RPBE gives a single W adatom on Ti(0001) under 3% of biaxial tension (remark: not checked against measurements; functionals disagree on its spin) a hopping diffusion barrier E_hop along the lowest-barrier direction of 0.142 eV.
r2SCAN on HSE06 geometries predicts that the F_{O}–N_{O} pair in zircon (ZrSiO₄) (charge +1, spin 1/2, about Cs symmetry) has a total net spin on fluorine atoms of 0.00 electrons, a total net spin on nitrogen atoms of 0.85 electrons, a total net spin on oxygen atoms of 0.15 electrons, a total net spin on silicon atoms of 0.01 electrons and a total net spin on zirconium atoms of -0.02 electrons.